First-principles data

[r2SCAN meta-GGA] Ge [Fd-3m], interstitial F at the 90° Shockley partial, Burgers vector 1/6⟨112⟩, line along ⟨110⟩, glide plane (111), core structure: glide set, with the double-period reconstruction, one defect per 16.1 Å of line: nearest-neighbor distance of F at the dislocation core, charge state -1 = 2.02 Å, Löwdin atomic charge of F at the dislocation core (defect charge state -1) = -0.57 e, core-centre distance of the minimum-energy site, charge -1 = 2.0 Å, excess Voronoi volume of its most stable site in the clean dislocation core, for charge state -1 = 3.8 %
[DFT (PBEsol)] iridium [Fm-3m], F interstitial at the 60° 1/2⟨110⟩ dislocation, Burgers vector b = 1/2⟨110⟩, ξ = ⟨110⟩, glide on (111), linear defect density of 1 per 8.1 Å: F nearest-neighbour distance at the dislocation core = 2 Å, q_Löwdin(F) at the dislocation core = -0.47 e, core-centre distance of the minimum-energy site = 5.5 Å, Voronoi excess volume of its most favourable core site before segregation = 5.2 %
[r2SCAN meta-GGA] silicon [Fd-3m], F interstitial at the interstitial-type Frank partial dislocation, Burgers vector 1/3⟨111⟩, line along ⟨110⟩, fault plane (111), core structure: 5/7 ring, with every atom fourfold, one defect per 15.4 Å of line: nearest-neighbor distance of F in bulk, q = +1 = 1.75 Å, Löwdin atomic charge on F in the bulk (q = +1) = -0.41 e
[DFT (PBEsol)] aluminum [Fm-3m], F interstitial at the 60° 1/2⟨110⟩ dislocation, Burgers vector b = 1/2⟨110⟩, ξ = ⟨110⟩, glide on (111), linear defect density of 1 per 8.5 Å: F nearest-neighbour distance at the dislocation core = 1.86 Å, q_Löwdin(F) at the dislocation core = -0.42 e, core-centre distance of the minimum-energy site = 1.8 Å, Voronoi excess volume of its most favourable core site before segregation = 4.0 %
[DFT (PBEsol)] rhodium [Fm-3m], F on an interstitial site at the 90° (edge) 1/2⟨110⟩ dislocation, Burgers vector b = 1/2⟨110⟩, ξ = ⟨112⟩, glide on (111), linear defect density of 1 per 9.3 Å: F nearest-neighbour distance at the dislocation core = 2.01 Å, q_Löwdin(F) at the dislocation core = -0.46 e, core-centre distance of the minimum-energy site = 3.4 Å, Voronoi excess volume of its most favourable core site before segregation = 4.8 %
[DFT (PBEsol)] Cu [Fm-3m], interstitial F at the 1/2⟨110⟩ 60° dislocation, Burgers vector 1/2⟨110⟩, line along ⟨110⟩, glide plane (111), one defect per 7.6 Å of line: F nearest-neighbour distance at the dislocation core = 1.97 Å, q_Löwdin(F) at the dislocation core = -0.64 e, core-centre distance of the minimum-energy site = 2.4 Å, Voronoi excess volume of its most favourable core site before segregation = 3.7 %
[r2SCAN meta-GGA] silicon carbide [P63mc], F substituting for C at the 90° C-core basal Shockley partial, 4H polytype, Burgers vector 1/3⟨1-100⟩, line along ⟨11-20⟩, glide plane (0001), core structure: glide set, with the double-period reconstruction, one defect per 12.3 Å of line: nearest-neighbor distance of F at the dislocation core, charge state +1 = 1.81 Å, Löwdin atomic charge of F at the dislocation core (defect charge state +1) = -0.40 e, core-centre distance of the minimum-energy site, charge +1 = 0.4 Å, excess Voronoi volume of its most stable site in the clean dislocation core, for charge state +1 = -5.6 %
[DFT (PBEsol)] palladium [Fm-3m], F on an interstitial site at the 90° (edge) 1/2⟨110⟩ dislocation, Burgers vector b = 1/2⟨110⟩, ξ = ⟨112⟩, glide on (111), linear defect density of 1 per 9.5 Å: F nearest-neighbour distance at the dislocation core = 2.16 Å, q_Löwdin(F) at the dislocation core = -0.52 e, core-centre distance of the minimum-energy site = 3.8 Å, Voronoi excess volume of its most favourable core site before segregation = 4.3 %